First-principles data

Q: What does HSE give for a MgAg2GeS4(110) slab in I-4 (terminated by a half-occupied layer of AgMg over S, from the bulk band edges)?
A: The conduction band minimum below the vacuum level is 4.5 eV.

Q: What does r²SCAN give for a (001)-oriented surface of barium hexahydroxocuprate(II) in P21/c (terminated by a half-occupied layer of H over O, from the bulk band edges)?
A: The conduction band minimum below the vacuum level is 2.1 eV.